DFT results

KMg4P3 [R-3m] | DD-r2SCANH | calculated smallest direct gap 2.728 eV
chalcopyrite CuBSe2 | HSE06 | calculated smallest direct gap 2.415 eV
BeCdSSe [P3m1] | HSE06@PBE | calculated smallest direct gap 1.960 eV
In2AlN3 [P3m1], -1% biaxial strain in the (0001) plane | HSE06 | calculated smallest direct gap 1.356 eV
Y3ScO6 [R-3], -2% uniaxial strain along [11-20] | PBEsol | calculated smallest direct gap 4.532 eV
NaBC [P6_3/mmc], +3% biaxial strain in the (0001) plane | r2SCANh | calculated smallest direct gap 2.053 eV
BaSrAgBi [F-43m], +4.5% biaxial strain in the (111) plane, other dimensions held | GW (G0W0@r2SCAN) | calculated smallest direct gap 0.647 eV
RbY2TlS4 [P-6m2] | DD-r2SCANH | calculated smallest direct gap 4.265 eV